At the r2SCAN level, a neutral vacant Al site (Va_Al) (site 2 of 2) in ordered In0.125Ga0.625Al0.25N [P-42m] (32-atom cell) shows a net spin moment of the cell of 3 μB and a largest spin moment on one atom of 0.575 μB.
According to B3LYP, a neutral Li interstitial (Li_i) in Li2MgO4Ti [I-4m2] (40-atom cell) (remark: doubtful) has a net spin moment of the cell of 0.500 μB and a largest spin moment on one atom of 0.300 μB.
According to HSE06+D3(BJ), vanadium incorporated on the Pt sublattice (next to 6 Se) in PtSeTe [C2/m] (1 in 12) has a net spin moment of the cell of 2.041 μB and a largest spin moment on one atom of 1.953 μB.
According to HSE06, a neutral vacant H site (Va_H) in TbC3O6H3 [R3m] (26-atom cell) has a net spin moment of the cell of 11 μB and a largest spin moment on one atom of 5.936 μB.
At the r2SCAN level, Ru incorporated on the Li sublattice (Ru_Li) in alpha-dilithium oxide (1 in 32) shows a net spin moment of the cell of 3 μB.
At the r²SCAN+D3(BJ)-ATM level, a neutral Sc-on-Sr antisite (Sc_Sr) in BaO6Sc2Sr2 [I4/mmm] (33-atom cell) (remark: doubtful: the moment doesn't fit the electron count, so bands are partly filled on this k-mesh) shows a net spin moment of the cell of 0.500 μB and a largest spin moment on one atom of 0.036 μB.
At the PBEsol level, Sb incorporated on the Se sublattice (Sb_Se) in CsHSe [R3m] (1 in 16) shows a net spin moment of the cell of 1 μB.
At the PBEsol level, Si substituting for O (6-fold site) in KNbO3 [Amm2] (1 in 18) shows a net spin moment of the cell of 2 μB.
According to PBEsol, Re substituting for Ta in MgTa2O6 [P42/mnm] (1 in 8) has a net spin moment of the cell of 2 μB and a largest spin moment on one atom of 0.989 μB.
At the PBEsol level, Co incorporated on the Cr sublattice (Co_Cr) in elpasolite CrF6K2Na (1 in 4) (remark: doubtful: the moment doesn't fit the electron count, so bands are partly filled on this k-mesh) shows a net spin moment of the cell of 12.27 μB and a largest spin moment on one atom of 2.934 μB.
At the PBEsol level, a neutral vacant Ga site (Va_Ga) (site 3 of 4) in Al3AsGa4Sb6 [P1] (42-atom cell) (remark: doubtful: the moment doesn't fit the electron count, so bands are partly filled on this k-mesh) shows a net spin moment of the cell of 1.195 μB and a largest spin moment on one atom of 0.108 μB.
According to DD-r²SCANH, Bi incorporated on the Sn sublattice (Bi_Sn) in O7SnTi3 [P21/m] (1 in 4) (remark: doubtful) has a net spin moment of the cell of 0.500 μB and a largest spin moment on one atom of 0.106 μB.
At the r2SCAN level, Zn incorporated on the In sublattice (Zn_In) (6-fold site) in brownmillerite barium indium oxide (1 in 8) (remark: doubtful: the moment doesn't fit the electron count, so bands are partly filled on this k-mesh) shows a net spin moment of the cell of 0.667 μB and a largest spin moment on one atom of 0.109 μB.
At the r2SCAN level, Ge incorporated on the B sublattice (Ge_B) in rubidium tetracyanoborate [I41/a] (1 in 4) shows a net spin moment of the cell of 1 μB.
According to optPBE-vdW, I incorporated on the S sublattice (I_S) (site 3 of 3) in Hf2PtS6 [P-3m1] (1 in 24) (remark: doubtful) has a net spin moment of the cell of 0.136 μB and a largest spin moment on one atom of 0.025 μB.
According to rev-vdW-DF2, Mn incorporated on the In sublattice (Mn_In) (next to 1 In and 3 S) in ordered In0.5Ga0.5S0.25Se0.75 [P3m1] (1 in 8) has a net spin moment of the cell of 3.993 μB and a largest spin moment on one atom of 3.798 μB.